Calculated properties

## intermetallic Li₂ScIn (Fm3̄m)
r²SCAN+rVV10 results
total magnetic moment per atom: 0.00 μB per atom

## potassium lithium sulfide KLiS (P4/nmm)
HSE06 results
theoretical band-gap energy: 4.26 eV